Computed values

r²SCAN+rVV10 predicts that Si (110) on top of Si3Ge (112) [diamond structure (110)] has an interfacial work of separation of 3.55 J/m2, a shortest interatomic distance across the interface of 2.35 Å and a potential step due to the interface dipole of 0.06 eV. r²SCAN+rVV10 gives P63/mmc GaS(0001) on R-3m Sr3P2O8(0001) an interfacial work of separation of 0.28 J/m2, a shortest interatomic distance across the interface of 3.11 Å and an interfacial dipole shift of 0.26 eV. r²SCAN+rVV10 predicts that Re (0001) on top of Sr3SiO (100) (remark: this method failed a lab check: work of separation) has an interfacial work of separation of 1.69 J/m2. r²SCAN+rVV10 predicts that SiS2 (110) on top of hexagonal CdSe (10-10) has an interfacial work of separation of 0.15 J/m2, a shortest interatomic distance across the interface of 3.23 Å and an interfacial dipole shift of -0.22 eV.